DFT results

Sr2CuO3 (space group Immm) by r2SCAN -> electronic DOS in a window of about ±0.4 eV centered on the Fermi energy 0.136 states/eV per atom